Simulation summary

Rh2Ca2As in Fdd2 | DFT-r2SCAN | average volume per atom: 20.8 Å³/atom
C22H36N4O12 in P-1 | r2SCAN+rVV10 | 2p orbital population per C atom (occupied states): 2.7 | centroid of the occupied C 2p PDOS (E_VBM = 0): -5.05 eV | 1s orbital population per H atom (occupied states): 0.7 | centroid of the occupied H 1s PDOS (E_VBM = 0): -5.68 eV | 2p orbital population per O atom (occupied states): 4.7 | centroid of the occupied O 2p PDOS (E_VBM = 0): -2.79 eV